Simulation summary

PtAgAu2 in P4/mmm by DFT-r2SCAN → ratio of absorption cross-section to particle volume for a small sphere suspended in water at wavelengths of 400 to 700 nm 19 μm²/μm³, ratio of absorption cross-section to particle volume for a small sphere suspended in water at wavelengths of 700 to 1350 nm 5.3 μm²/μm³
CaO6OsRa2 in Fm-3m by DFT-r2SCAN → absolute local spin moment on Os including SOC 0.82 Bohr magnetons
AsFe4Ni15 in P4/mmm by DFT-r2SCAN → volume per atom 10.9 Å³/atom
RbCuBr3 in I4/mmm by r2SCAN+U+rVV10 → N_3d(E_F) of Cu in states/(eV·Cu atom) 0.12, N_4p(E_F) of Br in states/(eV·Br atom) 0.088
Ba2CaO14Si4V2 in P1 by r2SCAN+U → mean Bader atomic volume of barium 24.7 Å³, mean Bader atomic volume of calcium 12.2 Å³, mean Bader atomic volume of vanadium 9.0 Å³, mean Bader atomic volume of silicon 2.8 Å³, mean Bader atomic volume of oxygen 16.1 Å³
lithium strontium orthosilicate (Li2SrSiO4) in P3121 by DFT-r2SCAN → electric field gradient V_zz at Li -0.14 ×10²¹ V/m², Li quadrupolar asymmetry parameter η_Q 0.50, Li quadrupolar coupling constant C_Q (absolute value) 0.136 MHz, Li NQR frequency ν_NQR (highest line) 0.071 MHz, electric field gradient V_zz at Sr -6.04 ×10²¹ V/m², Sr quadrupolar asymmetry parameter η_Q 0.88
MoNa2O4Rb in I-42m by r2SCAN+U → mean Bader charge on rubidium atoms 0.84 e, mean Bader charge on sodium atoms 0.87 e, mean Bader charge on molybdenum atoms 2.41 e, mean Bader charge on oxygen atoms -1.25 e
AgCa3Ga3Si2 in P-62m by DFT-r2SCAN → ratio of absorption cross-section to particle volume for a small sphere suspended in water at wavelengths of 400 to 700 nm 14 μm²/μm³, ratio of absorption cross-section to particle volume for a small sphere suspended in water at wavelengths of 700 to 1350 nm 3.9 μm²/μm³
Cs2Mg3SiAs4 in C222 by r2SCAN+rVV10 → volume per atom 27.9 Å³/atom
F8K2P in C2/m by DFT-r2SCAN → volume per atom 16.1 Å³/atom
C6H8Cl2N4S2 in P21/c by r2SCAN+rVV10 → elastic constant C44 7.1 GPa, elastic constant C55 15.8 GPa, elastic constant C66 10.2 GPa, elastic constant C15 -8.1 GPa, elastic constant C25 -1.7 GPa, elastic constant C35 -8.8 GPa
AlGaMgTe4 in I-4 by r2SCAN+rVV10 shifted to the HSE06 gap → ordinary index n_o at 589 nm (E ⊥ c) 2.90, c-axis refractive index at 589 nm 2.93
Cu2Al in I4/mmm by DFT-r2SCAN → mean Bader atomic volume of copper 14.9 Å³, mean Bader atomic volume of aluminum 7.2 Å³
Li10O9Zn4 in P42/nmc by DFT-HSE06 → computed bandgap energy 4.14 eV
Ag2LaZn2 in I4/mmm by DFT-r2SCAN → ratio of absorption cross-section to particle volume for a small sphere suspended in water at wavelengths of 400 to 700 nm 29 μm²/μm³, ratio of absorption cross-section to particle volume for a small sphere suspended in water at wavelengths of 700 to 1350 nm 3.9 μm²/μm³
SrPd4In8 in I4/mmm by DFT-r2SCAN → Pd quadrupolar coupling constant C_Q (absolute value) 65.0 MHz, Pd NQR frequency ν_NQR (highest line) 19.5 MHz